Calculated properties

Task: estimate the harmonic transition-state theory on RPBE//rev-vdW-DF2 result for Mo(N(CH₃)₂)4* dissociation to Mo(CH₃NCH₂)(N(CH₃)₂)3* + H* on the Mo(110) slab with a pre-existing Si adlayer of 11.4 atoms per nm² (periodic surface cell of 1.75 square nanometres) (remark: includes a transfer of charge that depends on the cell, and is probably overstated; may be too fast, as any rise to the separated fragments isn't counted).
Answer: lg(k_fwd/s⁻¹) at 200 °C -0.7, lg(k_fwd/s⁻¹) at 300 °C 1.5 and lg(k_fwd/s⁻¹) at 400 °C 3.0

Task: estimate the harmonic transition-state theory on rev-vdW-DF2 result for the reaction Ru(acac)3* + H* → Ru(acac)2* + Hacac* on Ru(0001) precovered with 7.5 H per nm² (1.59 nm² cell, Hacac: acetylacetone (enol), acac: acetylacetonate) (remark: this method missed its lab check on clean surfaces' barriers; the barrier may be too low, as DFT didn't follow the whole path; DFT didn't follow the whole path; may be too fast, as any rise to the separated fragments isn't counted).
Answer: log10 of the forward rate constant in s⁻¹ at 200 °C, per site at unit coverages 0.4, log10 of the forward rate constant in s⁻¹ at 300 °C, per site at unit coverages 2.6 and log10 of the forward rate constant in s⁻¹ at 400 °C, per site at unit coverages 4.2

Task: estimate the harmonic transition-state theory on optB88-vdW//rev-vdW-DF2 result for the reaction AlH2* → AlH* + H* on Rh(111) (remark: the same calculation in rev-vdW-DF2 missed its lab check on barriers; a bond is so stretched that an adsorbate may be little more than its pieces).
Answer: lg(k_fwd/s⁻¹) at 200 °C 13.0, lg(k_fwd/s⁻¹) at 300 °C 13.0 and lg(k_fwd/s⁻¹) at 400 °C 13.1

Task: estimate the harmonic transition-state theory on r²SCAN+rVV10//rev-vdW-DF2 result for the reaction MoOBr4* → MoBr4* + O* on Si-terminated tetragonal MoSi2(112) (remark: the same calculation in rev-vdW-DF2 missed its lab check on barriers; the surface itself rearranges; a lower path, on which other bonds change too, may exist; only an estimate, as no saddle converged).
Answer: lg(k_fwd/s⁻¹) at 200 °C 8.9, lg(k_fwd/s⁻¹) at 300 °C 9.5 and lg(k_fwd/s⁻¹) at 400 °C 9.9

Task: estimate the harmonic transition-state theory on optB88-vdW//rev-vdW-DF2 result for the reaction SiH3N(CH3)2* → SiH2N(CH3)2* + H* on Si-terminated C49-TiSi2(021) (axes a < c < b) (remark: the same calculation in rev-vdW-DF2 missed its lab check on barriers; the surface itself rearranges).
Answer: lg(k_fwd/s⁻¹) at 200 °C 12.7, lg(k_fwd/s⁻¹) at 300 °C 12.8, lg(k_fwd/s⁻¹) at 400 °C 12.9, log10 of the reverse rate coefficient in s⁻¹ per surface site at 300 °C, for unit coverages of the reacting species 9.9 and log10 γ at 300 °C, γ = reaction probability per gas-surface collision 0.0

Task: estimate the harmonic transition-state theory on RPBE//rev-vdW-DF2 result for CCHCH₂CHC* + O* -> CCHCHCHC* + OH* on Ir (111) (remark: a much lower path may exist).
Answer: log10 of the forward rate constant in s⁻¹ at 200 °C, per site at unit coverages 1.1, log10 of the forward rate constant in s⁻¹ at 300 °C, per site at unit coverages 3.2, log10 of the forward rate constant in s⁻¹ at 400 °C, per site at unit coverages 4.8 and log10 of the reverse rate coefficient in s⁻¹ per surface site at 300 °C, for unit coverages of the reacting species 4.8

Q: What does harmonic transition-state theory on rev-vdW-DF2 give for the reaction CHNCH2CH2N* → NCH2CH2N* + CH* on Al/Ni-terminated NiAl(110) (remark: this method missed its lab check on barriers)?
A: The lg(k_fwd/s⁻¹) at 200 °C is 2.9, the lg(k_fwd/s⁻¹) at 300 °C is 4.8, the lg(k_fwd/s⁻¹) at 400 °C is 6.1 and the log10 of the reverse rate coefficient in s⁻¹ per surface site at 300 °C, for unit coverages of the reacting species is 2.6.